Simulation summary

Within PET-MAD-S 1.6 (machine-learned potential), GeCSi6 [Cm, no. 8] is found to have an energy of mixing from GeSi3 and CSi3 in the C2/m structure of -6.192 meV/atom.